Compound  Space group  System  Method  Result
KAu₃S₂  C2/m, No. 12  -1.5% equibiaxial strain in (001)  GGA-PBE  longest K bond length in the first coordination shell 3.515 Å
K₃GaSe₃  P2₁/c, No. 14  -1.5% equibiaxial strain in (010)  GGA-PBE  longest K bond length in the first coordination shell 4.273 Å; perpendicular strain ε⊥ along the (010) normal 1.799 %
KAlSTe  Pmm2, No. 25  at 1.5 GPa  r²SCAN  longest K bond length in the first coordination shell 3.314 Å; volume strain εV -4.088 %
potassium aurate  Cmcm, No. 63  -2% uniaxial strain parallel to [001]  GGA-PBE  longest K bond length in the first coordination shell 2.902 Å; average transverse strain 0.599 %
K₂PbSnO₃  C2, No. 5  -1% equibiaxial strain in (001)  GGA-PBEsol  longest K bond length in the first coordination shell 3.014 Å; perpendicular strain ε⊥ along the (001) normal 0.577 %
ordered Rb₀.₅K₀.₅LaTe₂  C2/m, No. 12  +1% uniaxial strain parallel to [001]  GGA-PBE  longest K bond length in the first coordination shell 3.661 Å; average transverse strain -0.281 %
ordered Rb₀.₅K₀.₅Au₃S₂  Cm, No. 8  -1.5% uniaxial strain parallel to [001]  GGA-PBE  longest K bond length in the first coordination shell 4.017 Å; average transverse strain 0.695 %
K₃TaNb₂O₉  Amm2, No. 38  -  r²SCAN  longest K bond length in the first coordination shell 2.952 Å